Simulation summary

Compound & Symmetry & Case & Theory & Ionization potential [eV] \\
\hline
monoclinic Al$_2$NP & Cm & (010)-oriented surface, 5.2 Å thin film & DFT-HSE06 & 5.80 \\
orthorhombic LaCN$_2$F & Cmcm & (100)-oriented surface, 7.7 Å thin film & DFT-HSE06 & 5.88 \\
tetragonal MgC$_2$ & P4$_2$/mnm & (100)-oriented surface, 11.8 Å thin film & DFT-r2SCAN & 6.45 \\
orthorhombic ordered Mg$_{0.5}$Cd$_{0.5}$Te & Pmn2$_1$ & (100)-oriented surface, 11.4 Å thin film & HISS & 6.39 \\